Computed values

4H-SiC (P63mc), Ag on Si's site, 4H polytype, charge -1, spin 1, on the hexagonal site of Si, about C3v symmetry, nucleus: C with 4 Si at 1.88 to 1.89 Å, 2.91 Å from the atom with the most spin, mean of 3 alike
functional: HSE06
isotropic ¹³C hyperfine coupling constant: 3.62 MHz
axial component b of the carbon-13 hyperfine tensor (A∥ = a + 2b): 1.09 MHz
N↑ − N↓ in the atom's Voronoi cell: 0.018 electrons
local s-channel spin population (PAW-sphere projection): 0.001 electrons
p-projected spin magnetization within the atom's PAW sphere: 0.010 electrons

C (Fd-3m), Be on C's site next to O on C's site, charge +1, spin 1/2, about Cs symmetry, nucleus: C with 4 C at 1.53 to 1.55 Å, 4.02 Å from the atom with the most spin, mean of 2 alike
functional: DD-PBE0 on HSE06 geometries
isotropic ¹³C hyperfine coupling constant: 6.40 MHz
axial component b of the carbon-13 hyperfine tensor (A∥ = a + 2b): 3.58 MHz
N↑ − N↓ in the atom's Voronoi cell: 0.024 electrons